Calculated properties

- encounter complex in the gas-phase protolytic reaction of SiH2IOH with H2O yielding SiH2(OH)2 and HI, in the singlet electronic state: ωB97X-D3(BJ) H-I bond distance (bond that forms during the reaction) 2.93 Å, H-I Mayer bond order (bond formed by the reaction) 0.04